Computed values

Formula; Space group; System; Method; Remark; Calculated minimum vertical band gap [eV]; lab value
monoclinic ZrS₃ (zirconium trisulfide); P2₁/m, No. 11; -2% [100] uniaxial strain; GFN1-xTB (tight binding); doubtful: it relaxed to a cell whose proportions differ from the given one's by over 8%; 1.156; unstrained ZrS3 (ZrSe3 type, P21/m): smallest direct gap = 2.57 eV (single crystal, E perpendicular to b, optical absorption)
trigonal strontium scandium zirconium oxide SrSc₂ZrO₆; P-3m1, No. 164; -; rSCAN; -; 3.664; -
trigonal SiS₂ (silicon disulfide); P3₂21, No. 154; -; HSE06; -; 3.709; -
monoclinic InTaO₄ (indium tantalate); C2/m, No. 12; in the InVO₄ lattice; PBEsol; -; 3.737; -
orthorhombic ordered Ga₀.₄Al₀.₆P; Imm2, No. 44; -; LDA; -; 1.430; -
monoclinic sodium thallium indium chloride Na₂TlInCl₄; P2/m, No. 10; in the Na₂TlInBr₄ lattice; revM06; -; 5.443; -
monoclinic NaLiZnSiSe₄; Pc, No. 7; -; DD-r²SCANH; -; 4.277; -
ScGaN2; Pmm2; on the lattice of ScInN2; HSE06; -; 1.793; -